Simulation summary

PBE+D3(BJ) predicts that SnSeTe [P6_3mc] (at 1 gigapascals) has a ΔV/V_0 of -1.898 %. PBE gives strontium aluminum niobate (Sr2AlNbO6) [P4/mmm] (-0.75% uniaxial strain parallel to [100]) a calculated lowest direct band-gap energy E_dir of 1.017 eV. PBEsol predicts that Zn2SnSiO6 [R3] has an enthalpy of formation of -1.9 eV atom⁻¹. PBE predicts that RbGaF4 [I-4m2] has an ε(0) of 6. PBE gives MnFe3 [P4/mmm] a mean atomic volume of 11 Å³/atom. PBE predicts that In3GaSbAs3 [R3m] (+0.5% biaxial strain in the (0001) plane) has an out-of-plane strain normal to (0001) of -0.260 %. PBEsol predicts that NbSi4C5 [P3m1] has a mean atomic volume of 11 Å³/atom. r²SCAN predicts that YMn2SbO6 [R3] has a maximum atom-resolved spin moment of 4.510 μ_B. HSE06@PBE predicts that Ge3HfO8 [Immm] (+1.5% uniaxial strain parallel to [010]) has a calculated lowest direct band-gap energy E_dir of 3.286 eV. PBE+D3(BJ) gives In2GaAs3 [Imm2] (+2% biaxial strain in the (001) plane) a ΔE vs. the undeformed cell of 4.906 meV per atom and a mean biaxial stress (tension positive) of 1.472 GPa. HSE06 predicts that AuSbO2 [R-3m] has a calculated band gap E_g of 0.9 eV. PBE gives Sr2HfSi2O8 [P4bm] an enthalpy of formation of -3.0 eV atom⁻¹.